First-principles data

With HSE06+D3, we obtain for Be4Se3S (space group I4mm) a maximum zone-centre phonon frequency ω_max of the modelled cell of 664.1 cm-1 and a mixing energy relative to BeSe and BeS in the P4/nmm structure of 3.254 meV atom⁻¹.
With MACE-MPA-0 (machine-learned potential), we obtain for Sr2LaFe2RuO9 (space group P-3m1, trigonal) a maximum zone-centre phonon frequency ω_max of the modelled cell of 670.9 cm-1.
Calculations on Ta3AsP2 (space group Fdd2, orthorhombic) with r2SCAN meta-GGA yield a maximum zone-centre phonon frequency ω_max of the modelled cell of 406.8 cm-1.
With HSE06 hybrid DFT, we obtain for MgGeZn2S4 (space group Pmm2, orthorhombic) a maximum zone-centre phonon frequency ω_max of the modelled cell of 385.9 cm-1.
With DFT (PBEsol), we obtain for Sr6GeO8 (space group Fm-3m, cubic) a maximum zone-centre phonon frequency ω_max of the modelled cell of 479.8 cm-1, a polycrystalline Poisson's ratio ν (Hill average) of 0.251, a polycrystalline longitudinal sound velocity of 5.950 km/s, a S-wave velocity of the polycrystalline material of 3.430 km/s and an elastic-constant Debye temperature TD of 445.5 K.
Calculations on TaNbNi2Ga2 (space group P-4m2) with HSE06 hybrid DFT yield a maximum zone-centre phonon frequency ω_max of the modelled cell of 280.8 cm-1 and a mixing energy relative to TaNiGa and NbNiGa in the F-43m structure of -0.242 meV atom⁻¹.
Calculations on GaSb (gallium antimonide) (space group Cmc2_1, orthorhombic) with DFT (PBEsol) yield a maximum zone-centre phonon frequency ω_max of the modelled cell of 221.0 cm-1.
Calculations on In5As3SO2 (space group Pmm2, orthorhombic) with r2SCAN meta-GGA yield a maximum zone-centre phonon frequency ω_max of the modelled cell of 509.5 cm-1.